{"formula": "ScTi2Mo2Tc2 (11-23)", "sg": "R-3m", "xc": "r2SCAN", "WF [eV]": 3.80}
{"formula": "KNbB2O6", "sg": "Cmc21", "xc": "r2SCAN", "formation energy from the elements [eV atom⁻¹]": -2.63}
{"formula": "Cu3TaS4", "sg": "I-42m", "xc": "HSE06", "formation energy from the elements [eV atom⁻¹]": -0.66}
{"formula": "K9Hg5TlTe5", "sg": "I-4", "xc": "r2SCAN", "bulk modulus B0 [GPa]": 17}
{"formula": "Mg2Sc3Hf3N8", "sg": "C2/m", "xc": "r2SCAN", "bulk modulus B0 [GPa]": 214}
{"formula": "Ba8Zr3Ta4O24", "sg": "Cmmm", "xc": "r2SCAN", "ρ [g cm⁻³]": 7.16, "ΔE vs. competing phases [meV/atom]": 17, "E_coh per atom [eV atom⁻¹]": 6.83}
{"formula": "AlTiO3", "sg": "R-3", "xc": "r2SCAN", "formation energy from the elements [eV atom⁻¹]": -3.19}
{"formula": "Zr3Si", "sg": "P42/n", "observed": "formation enthalpy = -52 kcal/mol (single crystal, 298.15 K)", "xc": "r2SCAN", "formation energy from the elements [eV atom⁻¹]": -0.60}
{"formula": "Ti2Ta2O9", "sg": "C2/c", "xc": "r2SCAN", "ρ [g cm⁻³]": 6.83, "ΔE vs. competing phases [meV/atom]": 17, "E_coh per atom [eV atom⁻¹]": 7.09}
{"formula": "Be7Al2C2N4 (11-20)", "sg": "R-3c", "xc": "r2SCAN", "valence band maximum below the vacuum level [eV]": 4.75}
{"formula": "NiAu2Ga6", "sg": "P-3m1", "xc": "r2SCAN", "formation energy from the elements [eV atom⁻¹]": -0.25}
{"formula": "Hf4Ir2Pd2Sn2SbAs (201)", "sg": "C2", "xc": "r2SCAN", "E_surf [J m-2]": 1.89}
{"formula": "TiTaW3Cd", "sg": "P4/nmm", "xc": "PBEsol", "ρ [g cm⁻³]": 14.76, "ΔE vs. competing phases [meV/atom]": 31, "DOS at EF [per eV per atom]": 0.55}
{"formula": "KSiAsTe", "sg": "Pca21", "xc": "HSE06", "calculated minimum vertical gap between the valence and conduction bands [eV]": 2.40, "calculated band-gap energy (incl. SOC) [eV]": 1.87}
{"formula": "NaNi2Si2 (105)", "sg": "I4/mmm", "case": "without spin polarization", "xc": "r2SCAN", "WF [eV]": 3.56}
{"formula": "Cu5InSi2Se8", "sg": "C2", "xc": "r2SCANh", "calculated band-gap energy (incl. SOC) [eV]": 1.08, "ρ [g cm⁻³]": 5.39, "ΔE vs. competing phases [meV/atom]": -1}
{"formula": "K2V(PO4)2", "sg": "P-3", "case": "element: Li", "xc": "the filling of voids (a learned potential's choice of filling)", "inserted Li per f.u.": 1}
{"formula": "CoFe5N6", "sg": "C2", "case": "dilute Cu impurity", "xc": "r2SCAN", "solution energy of Cu relative to its pure element [eV]": 0.82, "solution energy of Cu referenced to its chemical potential at saturation [eV]": 0.82, "ΔV per Cu atom [Å³]": -1.2, "excess of the dissolution enthalpy at saturation over its element-referenced value [eV]": 0.00}
{"formula": "Mg2ZnO3", "sg": "Cmc21", "xc": "HSE06", "calculated minimum vertical gap between the valence and conduction bands [eV]": 4.34}
{"formula": "beta1-NiZn (101)", "sg": "P4/mmm", "case": "slab: large", "xc": "r2SCAN", "E_ads(C) from r2SCAN [eV]": 2.82, "E_ads(O) from r2SCAN [eV]": 0.25, "r²SCAN adsorption energy difference ΔE_C* − ΔE_O* [eV]": 2.57}
{"formula": "Zr2TaC3", "sg": "Immm", "xc": "r2SCAN", "magnetic moment [μ_B/atom]": 0.00}
{"formula": "NbFeSi2", "sg": "Pbam", "xc": "r2SCAN", "mean formation energy of a set of vacancies [eV]": 1.47}
{"formula": "NaLa2Lu3", "sg": "P-6m2", "xc": "r2SCAN", "cell volume per atom [Å3/atom]": 33.2}
{"formula": "LiPtRhO4", "sg": "P2/m", "xc": "r2SCAN", "calculated minimum vertical gap between the valence and conduction bands [eV]": 1.47}